Simulation summary

## Cu2SiSe3 (Cmc21)
N12 results
reciprocal of the direction-averaged inverse hole effective mass: 0.694 m_0

## Ni3In (P63/mmc), Rh_In, sublattice concentration 1/6
PBEsol results
unit-cell edge length a: 5.207 Å
c-axis lattice parameter: 4.178 Å
average bond length at the dopant site (12 nearest neighbors): 2.548 Å
relative change in mean atomic volume: -1.887 %

## Sc2Pt3Sn (P-3m1), Pb_Sn, sublattice concentration 1/6
r2SCAN+SOC results
mean density of states in a window of roughly ±0.4 eV centred on EF: 0.464 states/eV per atom

## Sc2NO (001) (C2/c), 8.9-Å-thick slab
r²SCAN results
mean density of states in a window of roughly ±0.2 eV centred on EF: 0.301 states/eV per atom

## germanium disulfide-II, neutral Ge_i, Ge-rich environment, 30 atoms per supercell
PBEsol results
defect formation enthalpy ΔHf: 1.41 eV

## TaFeGe (P-62m), Al_Ge (next to 6 Fe and 3 Ta), x_Al = 11.1%
HSEsol results
remark: doubtful: the cells may be in different spin or electronic states, so their differences needn't come from the stated change
mean density of states in a window of roughly ±0.4 eV centred on EF: 0.517 states/eV per atom
total spin magnetic moment of the cell: 19.48 μ_B

## V2Pd3 (Cmcm), (110) surface, 8.9 Å film
rev-vdW-DF2 results
work function Φ: 4.24 eV

## MgVN2 (R-3m), (11-20) surface, 7.2 Å film
SCAN+rVV10 results
mean density of states in a window of roughly ±0.2 eV centred on EF: 0.213 states/eV per atom
spin polarization around the Fermi energy: 65.15 %
largest atomic spin magnetic moment: 1.017 μ_B

## InGa3Al4As8 (Pm), neutral As_Ga (site 2 of 3), cell size N_atoms = 32
MN12-SX results
theoretical largest gap near EF: 0.219 eV
theoretical E_gap (HOMO-LUMO): 0.219 eV

## Pd4Ag5 (001) (I4/mmm), 7.9-Å-thick slab
SOGGA results
work function Φ: 4.75 eV

## NbRh (P4/mmm)
r2SCAN+SOC results
mean density of states in a window of roughly ±0.4 eV centred on EF: 0.814 states/eV per atom

## Ti2TeSe6 (C2/m), 2D slab, 3 monolayers
r2SCAN+D3(BJ)+SOC results
CBM depth below vacuum: 5.28 eV

## AgAl (R-3m)
PBEsol results
mean density of states in a window of roughly ±0.4 eV centred on EF: 0.279 states/eV per atom

## orthorhombic calcium zirconate (Pnma), Sr_Zr, sublattice concentration 1/8
LDA results
theoretical largest gap near EF: 3.352 eV
theoretical E_gap (HOMO-LUMO): 0.398 eV

## Mg5Ag5Zn2 (C2/m), neutral Mg vacancy (site 2 of 3), 36-atom cell
r²SCAN results
mean density of states in a window of roughly ±0.4 eV centred on EF: 0.296 states/eV per atom

## In7GaAs8 (Cmm2), neutral As vacancy (site 4 of 4), 32-atom cell
r2SCAN+rVV10 results
theoretical largest gap near EF: 0.571 eV
theoretical E_gap (HOMO-LUMO): 0.000 eV

## SnZrO3 (R-3)
rVV10 results
enthalpy of formation: -2.66 eV/atom

## YWO4 (010) (C2/c), 16.4-Å-thick slab
PBEsol results
mean density of states in a window of roughly ±0.2 eV centred on EF: 0.581 states/eV per atom

## LaPd2GaGe (100) (P4/nmm), 8.6-Å-thick slab
HSE06 results
mean density of states in a window of roughly ±0.2 eV centred on EF: 0.450 states/eV per atom

## Mo2Ir5Pt (Amm2), neutral V_Mo (site 1 of 2), cell size N_atoms = 32
r²SCAN results
mean outward NN displacement Δr around the defect: -0.004 Å
largest displacement magnitude among host-lattice atoms: 0.042 Å

## MgPt9Al2 (P4/mmm), neutral Mg_Pt (site 2 of 4), cell size N_atoms = 48
HSE06 results
mean density of states in a window of roughly ±0.4 eV centred on EF: 0.462 states/eV per atom

## TaMo3S7Te (P3m1), neutral Mo_i, cell size N_atoms = 36
r2SCAN+rVV10 results
mean density of states in a window of roughly ±0.4 eV centred on EF: 0.253 states/eV per atom

## CdSiP2 (I-42d), N substituting for P, 1 in 16
PBEsol results
substitution energy: -0.02 eV

## YRuZn2 (I4/mmm), neutral Ru vacancy, 32-atom cell, from the pure elements
r²SCAN results
defect formation enthalpy ΔHf: 1.13 eV